Formula & Case & Method & Remark & E$_{TS}$(covered) − E$_{TS}$(clean), both relative to the gas phase [eV] \\
\hline
dissociation of adsorbed SiH$_{4}$ into adsorbed SiH$_{3}$ and H on Cl-precovered Mo(110) (5.3 Cl atoms per nm²) & A = 1.12 nm² & r²SCAN+rVV10//rev-vdW-DF2 & the same calculation in rev-vdW-DF2 missed its lab check on clean surfaces' barriers; the layer rearranges into a higher form than its reference, and a lower one may exist; the clean surface's value is doubtful & 0.83 \\
reaction Rh(acac)(cod)* → Rh(cyclo[CH2CH2CHCHCH2CHCHCH])(acac)* + H* on Rh(111) precovered with 5.7 NH per nm² & 1.57 nm² cell, acac: acetylacetonate, cod: 1,5-cyclooctadiene & optB88-vdW//rev-vdW-DF2 & the same calculation in rev-vdW-DF2 missed its lab check on clean surfaces' barriers; it binds differently on the clean surface & 2.20 \\